Calculated properties

According to DFT (LDA), Ga<sub>2</sub>Al<sub>2</sub>BSb<sub>5</sub> [No. 160] has a density of states within about 0.2 eV of the Fermi level of 0.033 states/eV per atom.

At the AK13 level, Li<sub>3</sub>Ag<sub>2</sub>AuF<sub>6</sub> [No. 12] (remark: doubtful) shows a hole mass (harmonic mean over directions) of 1.031 m_e.

According to vdW-DF2, double perovskite strontium aluminum niobate has a volume of 12.7 Å³/atom.

According to r2SCAN+D3(BJ), ZrSe5 [Cmcm] (-0.8% uniaxial strain along [001]) has a volume of 26.1 Å³/atom.

At the DFT (r2SCAN) level, Mo<sub>3</sub>IrRhAl<sub>3</sub> [No. 156] (remark: doubtful: the average over energy may be far from the value at the Fermi level itself, and can even change the other way) shows a density of states within about 0.2 eV of the Fermi level of 0.501 states/eV per atom.

According to PET-OMat-S (machine-learned potential), Ti3AuRh2 [P4/mmm] has a lowest optical phonon at the zone centre (negative if imaginary) of 60.73 cm⁻¹.

According to DFT (r2SCAN), NaK<sub>2</sub>Cl<sub>3</sub> [No. 139] has a static permittivity of 11.6.

At the DFT (LDA) level, Mn<sub>2</sub>FeNi [No. 25] shows a transverse speed of sound in a polycrystal of 4.074 km/s and an elastic Debye temperature of 630.7 K.

According to PET-MAD-S 1.6 (machine-learned potential), NaSrP [No. 216] has a bulk modulus of 35 GPa.

According to DFT (PBEsol), In3AlP3Sb [R3m] has a volume of 26.1 Å³/atom.

At the RPA@r2SCAN level, TiTaW<sub>4</sub> [No. 65] shows an energy of formation of -0.07 eV/atom.

According to PET-OMAD-S (machine-learned potential), Mg<sub>2</sub>YSi<sub>2</sub> [No. 123] (-0.8% (001) biaxial strain) (remark: without LO-TO splitting) has a top optical phonon of 483 cm-1.